Simulation summary

Crystal	Space group	Case	Method	Result
ScTiOs2	Fm-3m	(111)-oriented surface	PBEsol	surface energy 2.9 J/m2
TiV2	P-3m1	-	r²SCAN+rVV10	volume 15 Å³/atom